Computed values

At the DFT-HSE06 level, a Cd substitutional (CdC) in cubic diamond (carbon) (charge -1, spin 1/2, about C3v symmetry, nucleus: C with 4 C at 1.52 to 1.55 Å, 5.38 Å from the atom with the most spin, mean of 3 alike) shows a smallest-magnitude principal value of the ¹³C hyperfine tensor of 7.96 MHz, a middle principal component of the carbon-13 HFC tensor (ordered by magnitude) of 8.11 MHz, a largest-magnitude principal value of the ¹³C hyperfine tensor of 11.8 MHz and a part of the ¹³C hyperfine constant a_iso due to core-electron spin polarization of -1.02 MHz.
According to DFT-HSE06, vanadium (V, which isn't a vacancy) on Si's site next to a vacancy of C in 4H-SiC (space group P63mc) (4H polytype, charge -2, spin 1/2, on the hexagonal site of C and the quasi-cubic site of Si, about Cs symmetry, nucleus: C with 3 Si at 1.84 to 1.86 Å and 1 V at 2.26 Å, 2.26 Å from the atom with the most spin) has a smallest-magnitude principal value of the ¹³C hyperfine tensor of -17.1 MHz, a middle principal component of the carbon-13 HFC tensor (ordered by magnitude) of -18.9 MHz, a largest-magnitude principal value of the ¹³C hyperfine tensor of -19.7 MHz and a part of the ¹³C hyperfine constant a_iso due to core-electron spin polarization of 1.34 MHz.